Calculated properties

According to the study of adsorption in BEEF-vdW (on RPBE's structures), the (100) facet of Ta-Pt compound TaPt3 [#11] has a BEEF-vdW ensemble uncertainty in the O adsorption energy of 0.22 eV. According to r²SCAN+rVV10, Sn2Cd2As3P [#5] has a formation enthalpy of -0.17 eV atom⁻¹. At the r²SCAN level, AgCd2GaS4 [P2] shows a formation enthalpy of -0.69 eV atom⁻¹. At the GGA-PBEsol level, L12 Zn3Nb shows a mass density of 8.23 g cm⁻³, a decomposition energy (negative if stable) of -30 meV/atom and a density of states at the Fermi level of 0.33 per eV per atom. According to HSE, a neutral oxygen vacancy in Ga2BaAs2O7 [#155] has a change in net magnetic moment per vacancy of 0.00 μ_B. According to r²SCAN+U, Sr15Ni16MoO48 [P1] has a bulk modulus of 92 GPa. At the r²SCAN level, barium thorium oxide (BaThO3) [#62] shows a mass density of 7.58 g cm⁻³, a decomposition energy (negative if stable) of 10 meV/atom and a cohesive energy of 6.93 eV atom⁻¹. When BaThO3 (phase not stated) is measured, the density is 7.66 g/cm³. At the r²SCAN+U level, α-V2Cu3O8 shows a mass density of 4.49 g cm⁻³ and a decomposition energy (negative if stable) of 7 meV/atom. Experiment gives it a density of 4.5 g/cm³ (mcbirneyite, calculated from X-ray cell). At the r²SCAN, against HSE06's band edges level, V on Si's site in Cu2ZnSiTe3S [Cm] shows an EA − EV of 0.55 eV, a depth of the defect's deepest level from the nearer band edge of 0.55 eV, a defect emission peak energy of 0.47 eV and a classical capture barrier height in the configuration coordinate diagram of 0.65 eV. According to r²SCAN, the (110) facet of thallium tin antimonide (Tl2SnSb) [#99] has an E_vac − EF of 3.94 eV. At the r²SCAN level, the (01-12) surface of Li4MgHg [P-3m1] shows a surface energy γ of 0.68 J m-2. At the r²SCAN, against HSE06's band edges level, interstitial Br in Sr2Zr7O16 [R-3] shows a donor ionization energy of 4.02 eV, an EA − EV of 1.79 eV and a depth of the defect's deepest level from the nearer band edge of 1.79 eV. According to r²SCAN, hafnium molybdenum carbide (HfMoC2) [#166] has a mass density of 10.99 g cm⁻³, a decomposition energy (negative if stable) of 111 meV/atom, a cohesive energy of 7.33 eV atom⁻¹ and a density of states at the Fermi level of 0.31 per eV per atom. At the r²SCAN level, the (112) surface of YPt5Si [P4/mmm] shows a surface energy γ of 1.73 J m-2. According to r²SCAN, the Sc-Ni-Al compound Sc3Ni3Al [#63] has a volume of 16.2 Å^3/atom. At the r²SCAN level, the Mn-Fe-Al compound MnFe3Al4 [#123] (without spin polarization) shows a formation enthalpy of -0.01 eV atom⁻¹. At the G0W0@r²SCAN level, åkermanite (MgCa2Si2O7) shows a calculated minimum direct band gap (G0W0+SOC) of 8.28 eV and a calculated energy of the minimum direct gap above Eg in G₀W₀ with SO coupling of 0.52 eV. At the r²SCAN+U level, zinc molybdenum oxide (Zn7Mo6O24) [#2] shows a surface V_O formation energy of 3.64 eV. According to r²SCAN, the (321) facet of Fe-Co-Al compound Fe2CoAl4 [#139] has a surface energy γ of 1.91 J m-2. At the r²SCAN level, magnesium iridium oxide (MgIrO4) [#13] shows a largest site-resolved magnetic moment of 0.87 μ_B, a magnetization of 0.00 T and an energy of the lowest non-ferromagnetic order relative to the ferromagnetic state of -135 meV per magnetic atom. According to an optimally tuned hybrid with spin-orbit coupling, zinc titanium oxide (Zn2TiO4) [#95] has a calculated bandgap of 4.62 eV. In the lab, Zn2TiO4 (cubic inverse spinel, Fd-3m) shows an optical gap of 3.56 eV (direct Tauc plot, phase assigned within multiphase powder, diffuse reflectance Tauc plot). At the r²SCAN level, the Gd-Co-Hg compound Gd2Co2Hg [#65] shows a modulus of elasticity in shear of 32 GPa and a modulus of elasticity in tension of 83 GPa. At the HSEsol level, lithium cobalt niobium oxide (Li24CoNb7O32) [#8] shows a formation enthalpy of -2.42 eV atom⁻¹. According to r²SCAN+rVV10, Sc3Se4 [Cmmm] has a bulk modulus of 69 GPa.